[LAK on r2SCAN geometries] amorphous indium gallium oxide with an atomic In:Ga ratio of 1:5, Ga atom (bonded to 5 O; 3.53 Å from the defect) at an O vacancy (charge 0; the missing O was bonded to 1 In and 2 Ga; nearest metals In at 1.8 Å, Ga at 1.8 Å, Ga at 3.0 Å, Ga at 3.1 Å and Ga at 3.5 Å) (remark: such values missed their lab check; a learned potential made the glass): ⁷¹Ga quadrupolar coupling constant C_Q = 10.2 MHz